Computed values

Compound & Symmetry & Functional & Remark & Enthalpy of formation [eV per atom] \\
\hline
tetragonal Zr-Au-Cu compound Zr2AuCu & P4/mmm & DFT-HSE06 & - & -0.26 \\
cubic Ru-Rh compound RuRh3 & Pm-3m & DFT (LDA) & - & 0.04 \\
TaCu2Ga3 & P4/mmm & DFT-r2SCAN & - & -0.03 \\
KLiS & P-6m2 & BLYP & - & -1.30 \\
rhombohedral KLaSeTe & R3m & DFT-HSE06 & - & -1.86 \\
rhombohedral PtSn3S7Se & R3m & DFT (LDA) & doubtful: it includes the strain energy of another functional's geometry & -0.54 \\
tetragonal Nb-Ru-Pt compound NbRu2Pt & P4/mmm & LAK & - & -0.46 \\
tetragonal CuBO2 & I-42d & DFT (LDA) & - & -1.72 \\
Al4AsP3 & Pmm2 & rSCAN & doubtful: it includes the strain energy of another functional's geometry & -0.74 \\
Zr5NbN6 & P-6m2 & SevenNet-l3i5 (machine-learned potential) & - & -1.57 \\
tetragonal Ti-W-Al compound Ti2WAl & P4/mmm & r²SCAN-L & - & -0.29 \\
Mn2WCo3Pt3Ni3 & P-1 & DFT-r2SCAN & - & -0.23 \\
trigonal LaPbSbO6 & P312 & DFT-PBEsol & - & -1.89 \\
tetragonal ZrW2Si2 (zirconium tungsten silicide) & P4/mbm & DFT-r2SCAN & - & -0.23 \\
orthorhombic Sc2InN3 (scandium indium nitride) & Immm & DFT-r2SCAN & - & -1.43 \\
cubic Zr-Ta-Hf compound ZrTaHf2 & Fm-3m & MACE-MPA-0 (machine-learned potential) & - & 0.17 \\
TaW2ReP4 & C2 & MS-B86bl & doubtful: it includes the strain energy of another functional's geometry & -0.40 \\
GaIn4As3Sb2 & R3m & DFT-r2SCAN & - & -0.31 \\
AuCu2VSe4 & P-42m & DFT-PBEsol & - & -0.39 \\
orthorhombic Mg5CdO6 (magnesium cadmium oxide) & Amm2 & BLYP+D3(BJ) & - & -2.74 \\
monoclinic FrPtCl5F & Cm & DFT-PBEsol & - & -0.99 \\
orthorhombic Sr-Ag-Sn compound SrAgSn & Imm2 & SCAN & doubtful: it includes the strain energy of another functional's geometry & -0.63 \\
monoclinic SrAlSiP3 & P2_1 & vdW-DF2 & - & -0.76 \\
Mg2RhAl3 & R-3m & LAK & - & -0.45 \\